Calculated properties

When gaseous AlCl(NMe2)2 (name: chlorobis(dimethylamido)aluminium) is calculated with binary-encounter-Bethe (BEB) theory on G0W0 levels//ωB97X-D3(BJ) (remark: not checked against measurements), the electron kinetic energy at the ionisation cross-section peak (E_peak) is 72 eV.

We ran PBE0-D3(BJ)//ωB97X-D3(BJ) on the gas-phase dissociation VCl3(NEt2) → VCl2(NEt2) + Cl (remark: not checked against measurements; a structure keeps a stray imaginary mode) and found that its dissociation energy at 0 K is 3.32 eV.

When a substitutional W impurity at the Hf site in o-HfO2 [Pca21] (charge -3, spin 1/2, about C1 symmetry, nucleus: Hf with 7 O at 2.03 to 2.28 Å, 3.04 Å from the atom with the most spin) is calculated with DFT-HSE06 (remark: the electron may be partly the host's own), the Voronoi atomic spin population ρ is -0.004 electrons and the d-orbital spin population in the atom's PAW sphere is -0.004 electrons.

When an ordered monolayer of the carboxylic acid C12H22O2 (R-COOH → RCOO* + ½ H2, R = undec-10-enyl) on bare Ta(110) substrate is calculated with r2SCAN+rVV10 on rev-vdW-DF2 geometries (remark: this kind of calculation missed its lab check; at one density or more, a carboxylate has bent over, and binds through its carbon too), the energetically most favorable coverage on a per-molecule basis (out of 3.72, 4.35 and 5.21) is 3.72 molecules/nm².

When a substitutional Au impurity at the Ca site in cubic CaF2 is calculated with DFT-HSE06 (remark: spin-orbit coupling matters here, and is left out; less sure for a partly filled d or f shell; a charge may not be stable; the carriers may be the host's own; the host's gap may be too narrow), the ε(3+/2+) − Ev is 0.25 eV and the Ec − ε(3+/2+) is 9.19 eV.

We ran r2SCAN+rVV10 on the reaction SiH2Cl2(g) → SiH2Cl* + Cl* (dissociative adsorption) at two top atoms that face each other across a trough (bare Si and bare Si) on otherwise H-covered Si(110) (1.25 nm² cell) and found that its TS distance between the two Si atoms that become bonded is 3.39 Å, its transition-state interatomic distance of the Cl–Si bond made in the reaction is 2.53 Å, its transition-state interatomic distance of the Si–Cl bond broken in the reaction is 2.15 Å and its lower bound on the imaginary vibrational wavenumber of the transition state is 84 1/cm.

We ran CCSD(T)//ωB97X-D3(BJ) on the gas-phase ion-pair formation e⁻ + GaMe3(NHMe2) → GaMe2(NHMe2)⁺ + CH3⁻ + e⁻ (remark: not checked against measurements) and found that its thermochemical threshold Eth(0 K) is 8.09 eV.

We ran r2SCAN+rVV10 on rescaled r2SCAN geometries on O at a vacancy trap on the V sublattice of AlV2C [P63/mmc] (O coordinated by 3 Al and 1 V, vacancy formation energy included, O referenced to O2 gas and removed V to elemental V) (remark: not checked against measurements) and found that its solution energy E_sol excluding zero-point energy is 0.04 eV and its ZPE-corrected solution energy (ZPE from r2SCAN) is 0.08 eV.

When chlorine atoms randomly occupying iridium lattice sites in AlIr [Pm-3m] (11.8 defects per 100 lattice sites, i.e. 24% of the Ir sublattice, static lattice, directionally averaged) is calculated with LDA + Kubo-Greenwood on PBEsol geometries (remark: spin-orbit coupling, which is left out, would probably raise it; the lattice partly rebuilt itself on relaxing; a cell changed shape, which a film might not allow; not fully relaxed), the ρ0 is 267 uOhm cm and the residual resistivity per unit defect concentration is 23 μΩ cm per % of sites.

When an O atom (bonded to 1 In, 1 Ga and 1 Zn at 1.83 to 2.14 Å) in amorphous phase of In-Ga-Zn-O with 1:3:2 cation stoichiometry (melt-quench model no. 6, without defects) is calculated with LAK on r2SCAN geometries (remark: such values missed their lab check; a learned potential made the glass), the ¹⁷O quadrupole coupling C_Q (eQV_zz/h) is 4.69 MHz.

We ran r2SCAN-D4/SMD//B3LYP-D4 with no outer waters on the complex formation step NH2OH + [Ga(NH2OH)2(H2O)4]³⁺ ⇌ [Ga(NH2OH)3(H2O)3]³⁺ + H2O in aqueous medium (ligand, in any protonation state: hydroxylamine) (remark: the same calculation in ωB97M-V/SMD missed its lab check; the method's mean absolute error on like measurements is 10.1 log units) and found that its log10 of the complex formation constant at 25 °C is 5.7.

When a freestanding (100)-oriented tetragonal Hf0.5Zr0.5O2 (P42/nmc) thin film with a thickness of 8 cation layers (3.6 x 3.6 x 5.2 Å reference cell for hkl, interleaved Hf and Zr planes, top and bottom surfaces each with 1 HCl adsorbed per 37 Å² cell) is calculated with one-shot HSE06 on r2SCAN+rVV10 orbitals and geometries (remark: this method missed its lab check; sensitive to the arrangement of H; the k-mesh can miss a band edge), the ionization energy from the bulk VBM averaged over both surfaces is 8.86 eV.

We ran DFT-r2SCAN on an O atom (bonded to 3 Ga; 2.78 Å from the defect) at interstitial H (charge -1; as H on metal; nearest metals Zn at 1.7 Å, Ga at 1.7 Å, Ga at 2.8 Å, Ga at 3.0 Å and Ga at 3.4 Å) in amorphous Ga-Zn oxide (Ga:Zn = 2:1) (remark: not checked against measurements; a learned potential made the glass; usually not the lowest form at this charge; without the cell's charged background, about 0.2 eV higher per unit of positive charge; with the core hole its sign may differ) and found that its ΔEB(O 1s, initial state) with respect to the pristine-film O average is 0.26 eV and its initial-state chemical shift of the O 1s XPS binding energy from the same atom's defect-free value is 0.19 eV.

We ran PBEsol ΔSCF on r2SCAN+rVV10 geometries on a C atom (in C5H10O2; bonded to 3 H and C; one of 3 alike) of reacted tBuCOOH (turned into C6H13O2 (with CH3 from the slab, on Si)) on amorphous SiO2 with 2.1 OSiMe3 and 2.1 OH per nm² (coverage 0.69 per nm²) (remark: not checked against measurements; one small patch, and a learned potential made the glass; the surface is metastable, as it has a lower form; other products may be lower) and found that its core-level C 1s binding-energy shift (relative to C bonded to 3 H and C in gaseous tBuCOOH, a mean over 3 such atoms) is -1.30 eV.

When a Ga atom (bonded to 4 O; 3.81 Å from the defect) at an O vacancy (charge +2; the missing O was bonded to 3 In and 1 Ga; nearest metals In at 2.2 Å, Ga at 2.2 Å, In at 2.3 Å, In at 2.5 Å and In at 3.3 Å) in amorphous indium-gallium oxide (3:1 In:Ga) is calculated with DFT-r2SCAN (remark: such values missed their lab check; a learned potential made the glass; the structure isn't a minimum in HSE06), the ⁷¹Ga NMR quadrupolar coupling parameter C_Q is 13.3 MHz and the EFG asymmetry parameter η is 0.83.

When the surface step Si3H8(ads) → SiH3SiH2(ads) + SiH3(ads) on Ni/Si-terminated NiSi(111) with a preadsorbed Cl coverage of 6.9 nm⁻² (slab cell with a surface area of 1.16 nm²) is calculated with r2SCAN+rVV10//rev-vdW-DF2 (remark: not checked against measurements; an adsorbed state may be short-lived), the energy of reaction with all species adsorbed separately is -0.92 eV.